DFT results

PET-OMat-S+D3(BJ) (machine-learned potential) predicts that Y2Sc2InN5(100) surface (C2/m) (14.1 Å film) has a surface energy γ of 2.99 J/m².

SevenNet-0 (machine-learned potential) gives IrPtO4(100) surface (P-42_1m) (4.6 Å film) a surface energy γ of 0.87 J/m².

LDA gives Co2Pd(11-20) surface (P-3m1) (5.3 Å film) (remark: doubtful: it includes the strain energy of another functional's geometry) a surface energy γ of 2.67 J/m².

PBE gives YNi2B2C(100) surface (I4/mmm) (3.5 Å film) a surface energy γ of 2.06 J/m².